When rock-salt InSe (Fm-3m) is calculated with PET-MAD-S 1.6 (machine-learned potential), the Hill-averaged shear modulus GH is 21.88 GPa, the E_VRH is 57.57 GPa, the stiffness matrix element C11 is 86.74 GPa, the stiffness matrix element C12 is 34.55 GPa, the stiffness matrix element C44 is 19.45 GPa and the Poisson's ratio (Hill) is 0.315.
We ran PET-MAD-S 1.6 (machine-learned potential) on YSc5N6 (P-3m1) and found that its Hill-averaged shear modulus GH is 156.5 GPa, its E_VRH is 366.0 GPa, its stiffness matrix element C11 is 388.8 GPa, its stiffness matrix element C12 is 82.59 GPa, its stiffness matrix element C13 is 77.53 GPa and its stiffness matrix element C33 is 406.3 GPa.
We ran DFT (LDA) on a neutral Al vacancy in InAlO3 (R3c) (40-atom cell) and found that its net magnetic moment of the simulation cell (spin only) is 2.999 μ_B and its max. atomic spin moment ms is 0.342 μ_B.
We ran DFT-PBEsol on the GaIn₂As₂Sb (112̄0) surface (P3m1, No. 156) (thickness t = 4.3 Å) and found that its calculated bandgap is 1.35 eV.